When an extra Co atom in amorphous LaAlO3 (charge 0, mean over cells) is calculated with r2SCAN meta-GGA (remark: a learned potential made the glass), the Bader charge of Co (at the transition state of migration) is 0.28 e, the net spin moment (at the transition state of migration) is 1 μB, the distance from Co to its nearest atom (at the transition state of migration) is 1.83 Å and the strain energy of the glass (at the transition state of migration) is 1.42 eV.
We ran r2SCAN meta-GGA on a Co_Si center in ruthenium monosilicide (RuSi) (Pm3̄m) (remark: a structure wasn't relaxed in its final electronic state) and found that its Bader charge of Co is 0.38 e, its magnetic moment of Co is 1.95 μB, its relaxation volume is -1.0 Å³, its shortest Co-Ru distance is 2.57 Å and its shortest Co-Si distance is 2.86 Å.